K4Sn3Se8 (Ccce), (001) surface / r²SCAN+rVV10 / surface energy σ 0.27 J m⁻²
triclinic YAl₇Si₁₆O₄₀(O₂)₄ (No. 1) / r²SCAN+rVV10 / enthalpy of formation -2.90 eV per atom
Cd11Ga(CN2)12 (C2/m) / B3LYP / cell volume per atom 13.7 Å^3/atom
orthorhombic Sr₅Sb₂O₂ (No. 46), nitrogen atom occupying an oxygen lattice site (N_O) / r²SCAN+rVV10, against HSE06's band edges / deepest defect level measured from the nearest band edge 0.48 eV / dopant acceptor level above the VBM 0.48 eV
melilite-type La₂Be₂GeO₇ / DD-r²SCANH with spin-orbit coupling / minimum direct energy gap less the fundamental gap with the dielectric-dependent hybrid DD-r²SCANH 0.00 eV
In2V2O7 (Pnma) / r²SCAN+U / maximum on-site magnetic moment 0.81 μB / magnetic polarization J 0.19 T / min(E_non-FM) − E_FM 3 meV per magnetic atom
TiNiP (Pnma) / OFR2 / total magnetic moment per atom 0.00 μB per atom
tetragonal RbZn₄P₃ (No. 123) / DFT-HSE06 / theoretical energy band gap 0.98 eV